Computed values

Within r²SCAN on HSE06 geometries, Ag on Si's site in beta-Si3N4 (P63/m) (charge -2, spin 1/2, about Cs symmetry, nucleus: Ag with 4 N at 2.04 to 2.09 Å, part of the defect and with the most spin) (remark: transition-metal guests' couplings missed their lab check; the orbital term is left out, and may be large) is found to have an isotropic hyperfine coupling constant of ¹⁰⁷Ag of 56.9 MHz and a (A∥ − A_iso)/2 for ¹⁰⁷Ag of -29.0 MHz.

Al on Ga's site next to Si on Ga's site in wurtzite GaN (P63mc) (charge +1, Cs symmetry, local vibrational mode: the 6th highest of 9 found about its light atoms, in a phonon gap) was studied in r2SCAN (remark: its lab check passed, but had no case like this; further local modes may be missing), where its harmonic vibrational frequency shift on substituting ³⁰Si for the defect's ²⁸Si equals -2.9 cm^-1.

Within PBEsol ΔSCF on r²SCAN+rVV10 geometries, a C atom (bonded to H, O and 2 C) of intact adsorbed AlMe2(OiPr) on TiN(111), with a full layer of NH in the places of the next N (coverage 1.08 per nm²) (remark: not checked against measurements; an idealized termination; the hole is probably overscreened in this small cell) is found to have a core-level C 1s binding-energy shift (relative to C bonded to H, O and 2 C in gaseous AlMe2(OiPr), after adding the adsorbate-free surface's work function) of -2.28 eV.

a polar o-phase (Pca21) Hf₀.₅Zr₀.₅O₂ (111) layer between two grounded Ir (111) contacts (6 cation planes thick, ordered alloy, fcc Ir strained to fit the film, abrupt single-domain model, polarization counted from cubic fluorite, polarized from bottom to top, with one O vacancy just under cation plane 3 from the bottom (by its place in the cubic fluorite), on a site that is fourfold in the bulk, one per 45 Å², neutral cell, planes counted from the interface that the polarization points away from) was studied in r²SCAN+rVV10 (remark: not checked against measurements), where its defect-induced band shift in cation layer 1 with respect to the Fermi level equals -0.15 eV, its defect-induced band shift in cation layer 2 with respect to the Fermi level equals -0.33 eV, its defect-induced band shift in cation layer 3 with respect to the Fermi level equals -0.82 eV, its defect-induced band shift in cation layer 4 with respect to the Fermi level equals -0.62 eV, its defect-induced band shift in cation layer 5 with respect to the Fermi level equals -0.35 eV and its defect-induced band shift in cation layer 6 with respect to the Fermi level equals -0.11 eV.

Within HSE06, a near-interface Si dangling bond (three N neighbours) with an extra H, Si₃N₄ on polar-face Al₀.₂₅Ga₀.₇₅N (depth 5.1 Å in a-Si₃N₄ from interface 2 with the N face (000-1) of Al₀.₂₅Ga₀.₇₅N) (remark: one site in one model; a lower structure may be missing; a form with H as a separate proton is probably lower; not checked against measurements) is found to have a binding energy of H referenced to interstitial H (5.7 Å into the amorphous Si₃N₄), Fermi energy at the VBM of Al₀.₂₅Ga₀.₇₅N, positive = bound of -2.43 eV.

Within rev-vdW-DF2, the band of the symmetric C-H stretch of CH3 bonded to Si (3 modes per cell) at the reacting site before the step O-SiMe3* + AlMe3 → O-AlMe2* + SiMe4 (earlier: SiMe3(NMe2) binds at O-H and loses NMe2 as HNMe2) on α-cristobalite SiO₂(101) surface with 4.9 single silanol groups per nm² (cell area 1.6 nm²) (remark: such values missed their lab check in r2SCAN+rVV10) is found to have an intensity-weighted mean harmonic frequency of 2931 cm^-1.

Si₂H₆* + Cl* → SiH₃SiH₂* + HCl* over Ir(111) at an Cl precoverage of 7.8 per nm² (surface cell area 1.03 nm²) was studied in harmonic transition-state theory on optB88-vdW//rev-vdW-DF2 (remark: the same calculation in rev-vdW-DF2 missed its lab check on clean surfaces' barriers; a bond is so stretched that an adsorbate may be little more than its pieces; the layer rearranges into a higher form than its reference, and a lower one may exist; the search may have missed a lower arrangement of the layer; no saddle was found on the path; may be too fast, as any rise to the separated fragments isn't counted), where its 300 °C reverse rate constant per site at unit coverages, log10(k/s⁻¹) equals 2.4.

Within PBEsol on HSE06 geometries, Ir at the Zr position in monoclinic ZrO₂ (charge 0, spin 1/2, about C1 symmetry, nucleus: Ir with 6 O at 1.94 to 2.12 Å, part of the defect and with the most spin) (remark: transition-metal guests' couplings missed their lab check; the orbital term is left out, and may be large; the isotropic part lacks core polarization) is found to have an anisotropic ¹⁹³Ir hyperfine constant b (A∥ = a + 2b) of -21.0 MHz.

Within LAK on r²SCAN geometries, an O atom (bonded to 3 In and 1 Zn; 3.15 Å from the defect) at interstitial H (charge +1; as a hydroxyl; nearest metals In at 2.7 Å, In at 2.7 Å, In at 2.9 Å, Zn at 3.1 Å and In at 3.1 Å) in In-Ga-Zn oxide (amorphous, 10:1:1 metal atomic ratio) (remark: such values missed their lab check; a learned potential made the glass) is found to have a ¹⁷O quadrupole coupling C_Q (eQV_zz/h) of 3.35 MHz.

The Zr–Ta complex (Zr_Hf–Ta_Hf) in polar orthorhombic HfO₂ (Pca2₁) (charge -1, spin 1, about C1 symmetry, nucleus: Hf with 7 O at 2.05 to 2.23 Å, 3.42 Å from the atom with the most spin) was studied in HSE06 (remark: hardly checked against measurements for such a metal; the electron may be partly the host's own; the isotropic part lacks core polarization), where its principal component of A(¹⁷⁷Hf) with the smallest absolute value equals 8.65 MHz, its ¹⁷⁷Hf A-tensor eigenvalue of intermediate magnitude equals 9.03 MHz and its ¹⁷⁷Hf HFC principal value Aii (greatest in magnitude) equals 9.48 MHz.

The recoil ejection of SiBr from the surface of Si(111), with one H on each top Si atom, then modified (H replaced by Br: 7.8 per nm²) (kick along the outward normal to the group SiBr as a whole, which has 3 Si-Si bonds to the surface and whose Si lies 2.23 Å below the highest atom, 1.15 nm² cell at 0 K, one trajectory after a recoil of 16.16 eV) was studied in r²SCAN molecular dynamics, where its magnetic moment summed over the atomic spheres of the SiBr at 81.03 fs equals 0.12 Bohr magnetons, its magnetic moment summed over the atomic spheres of the SiBr at 95.47 fs equals 0.13 Bohr magnetons and its magnetic moment summed over the atomic spheres of the SiBr at 110.36 fs equals 0.18 Bohr magnetons.

A Zn atom (bonded to 4 O; 3.47 Å from the defect) at an O vacancy holding one H (charge +1; as H on metal; the missing O was bonded to 1 In and 3 Zn; nearest metals Zn at 2.1 Å, Zn at 2.2 Å, Zn at 2.4 Å, In at 2.4 Å and Zn at 3.1 Å) in indium zinc oxide (amorphous, 1 In per 5 Zn) was studied in r2SCAN (remark: such values missed their lab check; a learned potential made the glass), where its C_Q(⁶⁷Zn) equals -14.2 MHz and its asymmetry ηQ of the quadrupole coupling tensor equals 0.28.